Simulation summary

## amorphous mixed oxide of indium, gallium and zinc in the atomic proportions 3:2:1, Ga atom (bonded to 4 O; 3.89 Å from the defect) at an O vacancy (charge 0; the missing O was bonded to 1 In, 1 Ga and 2 Zn; nearest metals In at 1.7 Å, Zn at 1.9 Å, Zn at 2.2 Å, Ga at 2.6 Å and In at 3.6 Å)
DFT (r2SCAN) results
remark: not checked against measurements; a learned potential made the glass; includes a lasting rearrangement of the glass; with the core hole its sign may differ
Ga 1s binding energy shift in the initial-state approximation, relative to the Ga mean in the pristine film: -0.23 eV
initial-state contribution to the Ga 1s binding energy shift, referenced to the same atom with no defect present: -0.04 eV

## bare β-Si3N4 (0001) surface, N atom (in C6H18N3Si; bonded to 2 C and Si, and to Si of the surface; N-C 1.49 Å, N-Si 2.09 Å, N-surface Si 1.80 Å) of reacted SiH(NMe2)3 (split into C6H18N3Si (on N and Si) and H (on N)), surface coverage 0.67 nm⁻²
r2SCAN ΔSCF on r2SCAN+rVV10 geometries results
remark: its lab check passed, but had no case like this; the surface is metastable, as it has a lower form; other products may be lower
EB(N 1s) (adsorbate-free surface E_vac = 0, calibrated to one experimental line): 404.95 eV
N 1s chemical shift referenced to the substrate's own N 1s line: 2.31 eV
N 1s BE shift from the substrate line (initial-state part only): 2.06 eV
screening component of the substrate-referenced nitrogen 1s binding-energy shift: 0.25 eV